Calculated properties

Task: estimate the DFT (PBE) result for Ta3CN2 (Amm2) (-0.5% biaxial strain in the (001) plane).
Answer: density of states within about 0.2 eV of the Fermi energy 0.219 states/eV per atom, elastic strain energy 1.136 meV per atom and mean in-plane normal stress in the tension-positive convention -3.025 GPa

Q: What does DFT (PBE) give for In$_{2}$GaAlO$_{6}$ (No. 187) (-2.25% biaxial (0001) strain at constant perpendicular cell length)?
A: The elastic strain energy is 16.53 meV per atom and the mean in-plane normal stress in the tension-positive convention is -10.30 GPa.

Task: estimate the rev-vdW-DF2 result for SnBi$_{2}$Te$_{4}$ (No. 166).
Answer: m$_{e}$* 0.11 mₑ

Q: What does GFN1-xTB (tight binding) give for SnGe$_{2}$Si (No. 8) (R3m-type order, 25% pairs of dissimilar atoms)?
A: The V/N is 25.7 Å³ per atom.